{"compound": "clean copper (111) versus OH-terminated amorphous SiO2 (4.1 OH/nm²)", "system": "initial uptake of tetrakis(dimethylamido)hafnium after the inhibitor 2,2,6,6-tetramethyl-3,5-heptanedione (enol) (100 Pa; a layer with a one-molecule gap in each cell wherever it stays), precursor pressure of 10 Pa", "method": "transition-state theory on r2SCAN+rVV10 (no better than guessing on published processes)", "remark": "this method missed its lab check on sticking probabilities; first steps on ideal surfaces, not a film's selectivity; one patch of a glass that a learned potential made; the limits are for a further step that takes 1 s or no time; the slab has a lower form; this approach missed its lab check on selectivity; uptake on Cu(111) may be too high; uptake on SiO2 is rough", "lower bound on the uptake rate on Cu(111) relative to that on SiO2 at 350 °C, as log10": -2.1, "upper limit of log10(R_Cu(111)/R_SiO2) for uptake at 350 °C": -0.4}